When Ba₂CdB₂O₆(100) surface in C2/m, No. 12 (8.5 Å thick film) is calculated with DFT-PBEsol, the ionisation energy is 4.23 eV.